## c-Si, silicon self-interstitial, charge -1, spin 1/2, about C2v symmetry, nucleus: Si with 4 Si at 2.35 to 2.36 Å, 5.99 Å from the atom with the most spin, mean of 4 alike
PBEsol on HSE06 geometries results
remark: probably depends on the cell's size; sensitive to the k-mesh; the isotropic part lacks core polarization
isotropic ²⁹Si hyperfine coupling a: -10.1 MHz
axial ²⁹Si hyperfine coupling b (A∥ = a + 2b): 0.07 MHz

## beta-Si₃N₄ (P6₃/m, no. 176), substitutional phosphorus impurity at the nitrogen site, charge +1, spin 1/2, on the N site with 3 Si at a mean 1.73 Å, about C3h symmetry, nucleus: Si with 4 N at 1.72 to 1.74 Å, 3.97 Å from the atom with the most spin, mean of 6 alike
DD-PBE0 on HSE06 geometries results
remark: this charge is never the stable one; the isotropic part lacks core polarization
isotropic ²⁹Si hyperfine coupling a: -0.47 MHz
axial ²⁹Si hyperfine coupling b (A∥ = a + 2b): -0.21 MHz

## β-SiC, substitutional boron impurity at the silicon site, 3C polytype, charge 0, spin 1/2, about C3v symmetry, nucleus: Si with 4 C at 1.88 to 1.91 Å, 4.9 Å from the atom with the most spin, mean of 3 alike
r2SCAN on HSE06 geometries results
remark: the isotropic part lacks core polarization
isotropic ²⁹Si hyperfine coupling a: -4.82 MHz
axial ²⁹Si hyperfine coupling b (A∥ = a + 2b): -2.33 MHz

## α-quartz SiO2 (P3221), Y on Si's site, charge +1, spin 1, about C1 symmetry, nucleus: Si with 4 O at 1.60 to 1.66 Å, 1.66 Å from the atom with the most spin
PBEsol on HSE06 geometries results
remark: a lower, rearranged state exists; the isotropic part lacks core polarization
isotropic ²⁹Si hyperfine coupling a: 20.3 MHz
axial ²⁹Si hyperfine coupling b (A∥ = a + 2b): 0.66 MHz